beta-cristobalite SiO2 in I-42d, +1.5% shear strain between [110] and [001]
functional: evGW0@r²SCAN
theoretical band gap: 9.5 eV
expt.: unstrained SiO2 (phase not stated): band gap 9.0 eV (indirect)